First-principles data

| crystal | symmetry | case | functional | remark | ionization energy [eV] |
|---|---|---|---|---|---|
| CsRbZn2P2 | P-3m1 | (11-20) face, film thickness 6.1 Å | r²SCAN | - | 3.53 |
| MgZn2Te3 | C2221 | (110) face, film thickness 5.9 Å | r²SCAN | - | 5.92 |
| CaAg2TeSe4 | Imma | (110) face, film thickness 8.5 Å | r2SCAN+rVV10 | - | 4.92 |
| VPt3S4Se4 | - | freestanding sheet | r²SCAN | doubtful | 5.70 |
| PbSnSSe | R3m | (11-20) face, film thickness 10.5 Å | HSE06 | doubtful: the cells may differ in a second way, such as a distortion that only some of them made, so their differences needn't come from the stated change | 4.63 |
| Pb3Sn2S3Se2 | I4mm | (100) face, film thickness 8.4 Å | optPBE-vdW | - | 4.67 |
| InAlS2 | I4/mcm | (100) face, film thickness 11.7 Å | r2SCAN+D4 | - | 5.25 |
| MoSTe | Pmmn | freestanding sheet, number of layers: 2 | rVV10 | - | 5.11 |
| MgMn2Cl6 | C2/m | freestanding sheet, number of layers: 2 | LDA | not the ground state | 6.69 |
| KCuO2 | Cmcm | (100) face, film thickness 8.9 Å | HSE06 | - | 4.89 |
| Hg3ZnS4 | - | slab cut parallel to the (010) plane, ca. 8 Å thick, in the ordered crystal's own setting, outermost S sites occupied by Te | BEEF-vdW | - | 5.20 |
| K2TlBr3 | Immm | (100) face, film thickness 9.3 Å | PBEsol | - | 5.02 |
| tetragonal YNbO4 | - | (001) face, film thickness 13.6 Å | LDA | - | 7.57 |
| Pb2CdS3 | Cmcm | (001) surface, 11.7 Å film | MS1 | - | 4.58 |
| Ba2NH | P-3m1 | (11-20) face, film thickness 3.9 Å | SCAN | - | 1.80 |
| Hg3Zn2Te5 | Imm2 | (010) surface, 11.2 Å film | PBEsol | - | 4.95 |
| MgSiPAs | - | slab cut parallel to the (010) plane, approximately 8 Å in thickness, {110}-oriented in the parent tetragonal frame, antimony in place of the outermost arsenic | mBEEF | - | 5.48 |
| Bi3SbTe6 | P21/m | (010) surface, 8.6 Å film | HISS | - | 5.39 |
| CaPuO4 | R-3m | (11-20) face, film thickness 7.7 Å | r²SCAN | - | 4.90 |
| CuNiSbS3 | P212121 | (001) face, film thickness 12.1 Å | HSE06 | - | 5.75 |
| SnGe4Si | Cm | (010) face, 6.1 Å slab, dangling bonds saturated with H | HSE12s | - | 4.98 |
| β-BiF3 | - | (100) face, film thickness 9.8 Å | AM05 | - | 7.37 |
| TeSe2 | - | Cl substituting for Se in a sheet, 1 in 24 | HSE06 | doubtful | 5.73 |
| Rb2AgCl7 | C2/m | (100) face, film thickness 10.0 Å | HSE06 | - | 6.84 |